formula; space group; system; method; remark; substitution energy [eV]
CaIn2Bi2; P63/mmc; Mg substituting for Ca, 1 in 6; PET-OMat-S (machine-learned potential); -; 1.54
1T-SnSe2; P-3m1; Zn(Sn) center, 1-in-9 replacement; rev-vdW-DF2; -; 1.13
tetragonal La4AgGa; P4/mcc; Ba(La) center, 1-in-16 replacement; r²SCAN+SOC; -; 0.46
monoclinic Sc3Pd2Zn7; C2/m; Pt(Pd) center, 1-in-6 replacement; HSE06; -; -0.31
orthorhombic FrRbMnF5; Pmmm; Fe(Mn) center, 1-in-4 replacement; HSE06; -; 0.33
orthorhombic HfWSi; Pnma; Nb(Hf) center, 1-in-8 replacement; SevenNet-0 (machine-learned potential); -; 0.42
orthorhombic MgPtSi; Pnma; Al(Si) center, 1-in-16 replacement; r²SCAN+D3(BJ)+SOC; doubtful: it includes the strain energy of another functional's geometry; -0.31
monoclinic Y2GaTe; C2/c; Si(Ga) center, 1-in-10 replacement; HSE06; -; -0.33